Calculated properties

orthorhombic AuRhNiHf in Pmmm was studied in r²SCAN, where its CIELAB lightness equals 82, its CIELAB a* equals 0.00, its CIE 1976 b* coordinate equals 0.00 and its chroma in the CIE L*a*b* colour space equals 1.